First-principles data

crystal, space group, case, theory, remark, result
wittichenite BiCu₃S₃, -, -, r2SCAN+rVV10, -, magnetic moment per atom 0.00 μB per atom
intermetallic Li₆ZnPb, R3̄m, -, r2SCAN+rVV10, -, average volume per atom 17.4 A^3/atom
yttrium scandium aluminum nitride Y₈Sc₁₈AlN₂₇, P3m1, -, r2SCANh, -, magnetic moment per atom 0.00 μB per atom
manganese vanadium oxide Mn₂VO₅, C2/c, (100) face, r2SCAN+rVV10, may be polar, surface formation energy 1.09 J/m^2